Simulation summary

[PBEsol] ZrRuIn, (010) surface slab, thickness ≈ 12 Å, indexed as {001} in the underlying tetragonal cell, Cd substituted for the outermost In: WF = 3.70 eV
[HSE06] tetragonal PdSn4 (space group No. 125), (100) face, 12.9 Å thick layer: WF = 4.26 eV
[PBEsol] rhombohedral Sn2Se3 (space group No. 167), (10-11) face, 8.7 Å thick layer: WF = 5.14 eV
[r2SCAN] Ti2MnTe6, neutral Mn antisite on the Te site (Mn_Te) (next to 2 Mn and 1 Ti) in a sheet, supercell of 27 atoms (remark: doubtful: a label or description may not fit the structure that was computed): WF = 4.64 eV
[HISS] La3Cr2N6 (space group I4/mmm), (101) surface, 3.7 Å film (remark: doubtful: this k-mesh is coarse for a metal): WF = 3.54 eV
[HSE12s] TiVRuSn (space group F-43m), (110) surface, 4.4 Å film: WF = 4.37 eV
[BEEF-vdW] tetragonal VNbO4 (space group No. 88), (001) face, 10.1 Å thick layer: WF = 4.91 eV
[PBEsol] monoclinic PdAu2Sn4 (space group No. 12), (110) face, 11.7 Å thick layer: WF = 4.41 eV
[r2SCAN+SOC] tetragonal AgBiSTe (space group No. 129), (100) face, 11.7 Å thick layer: WF = 4.99 eV
[HSE06] CaAg2Ga (space group R-3m), (10-10) surface, 6.5 Å film: WF = 3.33 eV
[PBEsol] trigonal HfTiN (space group No. 156), (11-20) face, 9.3 Å thick layer: WF = 3.23 eV
[PBEsol] hexagonal Sc2Co3Si (space group No. 194), (10-10) face, 4.3 Å thick layer: WF = 3.45 eV